crystal & space group & system & functional & result \\
\hline
K2PtF6 & Fm-3m & - & DFT-PBEsol & incompressibility 20 GPa \\
Bi7Sb & R3m & - & hybrid DFT (HSE06) & ΔE_f 0.00 eV atom⁻¹ \\
MoV & Pm-3m & - & DFT-PBEsol & atomic volume 14.0 Å3/atom \\
Ti2Ir2BiSb & P-4m2 & on the lattice of Hf2Ir2BiSb & DFT-PBEsol & lowest zone-centre optic mode frequency (negative when imaginary) 63.95 1/cm \\